First-principles data

crystal & symmetry & functional & compression modulus [GPa] \\
\hline
tetragonal zirconium tantalum antimonide (ZrTaSb) & I4/mmm & r²SCAN & 141 \\